{"compound": "MgNb2O5", "space_group": "Cmcm", "method": "PBEsol", "remark": "doubtful: the gap is so narrow that the bands may be crossed or inverted", "calculated energy band gap [eV]": 0.1}
{"compound": "Na2OsRuF12", "space_group": "C2", "method": "r2SCAN", "remark": "doubtful: the cells may be in different spin or electronic states, so their differences needn't come from the stated change", "calculated energy band gap [eV]": 1.2}